Simulation summary

[r2SCAN+rVV10] (101) surface of α-cristobalite SiO2 with 4.9 Q³ silanols/nm², band of the bend of OH bonded to Hf and Si (the higher in wavenumber of 2 such; one mode per cell) at the reacting site after the step O-Hf(C5H5)(OH)2* + H2O → O-Hf(OH)3* + CpH (earlier: HfCp(NMe2)3 binds at O-H and loses NMe2 as HNMe2, then H2O replaces the grafted group's NMe2 with OH, releasing HNMe2 (twice)), 1.6 nm² per periodic cell (remark: the product may have lower forms): share of the named motion in the band = 79 %
[r2SCAN+rVV10] clean Si(001)-2×1, band of the rock of SiH2 bonded to Cl and Ge (one mode per cell) at the reacting site after the step SiH3Cl(g) → SiH2Cl* + H* (at neighbouring atoms of two dimers in one row (bare Si and bare Ge)), 2.4 nm² cell (remark: the product may have lower forms): share of the named motion in the band = 79 %